First-principles data

orthorhombic ordered HgS0.75Se0.25 (Pmn21, #31)
functional: SOGGA
formation enthalpy: -0.2 eV atom⁻¹

monoclinic InGaBAlSb4 (Pm, #6)
functional: HSE06 hybrid DFT
formation enthalpy: 0.1 eV atom⁻¹

tetragonal SnCuAs2 (I-42d, #122)
functional: rVV10
remark: doubtful: it includes the strain energy of another functional's geometry
formation enthalpy: 0.0 eV atom⁻¹

TlInCl2F4 (C2/m)
functional: r2SCAN+D3(BJ)-ATM
formation enthalpy: -2.0 eV atom⁻¹

rhombohedral ordered ZnS0.2Te0.8 (R3m, #160)
functional: PET-MAD-S 1.6 (machine-learned potential)
formation enthalpy: -0.6 eV atom⁻¹

tetragonal Ga3Ag (P4/mmm, #123)
functional: PET-OMat-S (machine-learned potential)
formation enthalpy: 0.0 eV atom⁻¹

Cd8S2Te3Se3 (P1)
functional: r2SCAN meta-GGA
formation enthalpy: -0.7 eV atom⁻¹

SnO2 (C2/m)
functional: DFT-LDA
remark: doubtful: it includes the strain energy of another functional's geometry
formation enthalpy: -2.0 eV atom⁻¹
measured: SnO2 (tetragonal, P42/mnm): formation enthalpy = -577.6 kJ/mol (298.15 K)

tetragonal Au4Rh5 (I4/mmm, #139)
functional: DFT (PBEsol)
formation enthalpy: 0.2 eV atom⁻¹

tetragonal InAuAg2 (P4/mmm, #123)
functional: rev-vdW-DF2
formation enthalpy: -0.1 eV atom⁻¹

Fr3Cs3H2F4 (C2/m)
functional: DFT (PBEsol)
formation enthalpy: -1.8 eV atom⁻¹

YGa4AlN6 (P3m1)
functional: DFT-LDA
remark: doubtful: it includes the strain energy of another functional's geometry
formation enthalpy: -1.0 eV atom⁻¹

triclinic Cu2BeMgF8 (P-1, #2)
functional: HSE06 hybrid DFT
formation enthalpy: -2.6 eV atom⁻¹

HfPdZn2 (F-43m)
functional: HSE06 hybrid DFT
formation enthalpy: -0.5 eV atom⁻¹

monoclinic Ba2SiF8 (C2/m, #12)
functional: SevenNet-0 (machine-learned potential)
formation enthalpy: -3.6 eV atom⁻¹

orthorhombic NiRuTiW (Pmmm, #47)
functional: optPBE-vdW
formation enthalpy: -0.2 eV atom⁻¹